When the (001) sodalite-type magnesia surface (9.4-Å-thick slab) is calculated with HSEsol, the valence band maximum below the vacuum level is 5.19 eV. Experiment gives MgO (Fm-3m) an ionisation energy of 6.7 eV (MIES).